Calculated properties

crystal  symmetry  system  functional  remark  result  expt.
triclinic C14H22Cl2Cu2N4O2  P-1  at 4 gigapascals  r2SCAN+D3(BJ)  without LO-TO splitting  highest phonon wavenumber at q = 0 (without LO–TO splitting) 3301 cm⁻¹  -
orthorhombic Zr3Fe2Cu  Cmmm  biaxial ε∥ = -1%, (001) plane  r2SCAN meta-GGA  -  DOS within ~0.2 eV of EF 0.589 states/eV per atom; E_strained − E_unstrained 3.020 meV atom⁻¹; direction-averaged in-plane stress σip (positive for tension) -2.856 GPa  -
tetragonal VCo6Ge  P4/mmm  (001) plane strained biaxially by -1.5%, remaining dimensions unchanged  r2SCAN meta-GGA  doubtful  computed energy gap 0.00 eV  -
Mn3Pt2Fe3  R-3m  -  HSE06 hybrid DFT  not the ground state; doubtful: the run may have ended in a false, metastable or unconverged electronic or spin state  total magnetic moment per atom 2.21 μB per atom  -
orthorhombic Hf2VNiSi4  Pmm2  constrained to the Hf2TiNiSi4 lattice  MS-PBEl  -  computed energy gap 0.00 eV  -
rhombohedral Zr4N3  R3m  biaxial ε∥ = -1.6%, (0001) plane  DFT (PBEsol)  -  computed energy gap 0.00 eV  -
trigonal TiVS2  P-3m1  -  r2SCAN-L  doubtful: it includes the strain energy of another functional's geometry  energy relative to the P-31m ordering 0.426 meV atom⁻¹  -
monoclinic ScGaO3  C2/c  -  SevenNet-l3i5 (machine-learned potential)  -  volume per atom 12.1 Å3/atom  -
cubic Hf4BC3  Pm-3m  -  PET-MAD-S 1.6 (machine-learned potential)  without LO-TO splitting  highest phonon wavenumber at q = 0 (without LO–TO splitting) 572 cm⁻¹  -
tetragonal Bi4Ge3O12  I4/mmm  +4.5% [110] uniaxial strain, lateral dimensions fixed  r2SCAN+D3(BJ)  doubtful: two programs disagree under rev-vdW-DF2  computed lowest direct bandgap 2.262 eV  unstrained Bi4Ge3O12 (eulytite, I-43d): band gap 4.1 eV (298 K, approximate value)
tetragonal Ba2AgSbO6  I4/m  uniaxially strained by +1.2% along [001]  DFT (PBEsol)  -  E_strained − E_unstrained 0.481 meV atom⁻¹; applied uniaxial stress (σ > 0 for tension) 0.888 GPa  -
cubic Au3Ge  Pm-3m  -  DFT (PBEsol)  -  lowest Γ-point phonon frequency excluding acoustic modes (imaginary reported as negative) 49.07 cm⁻¹  -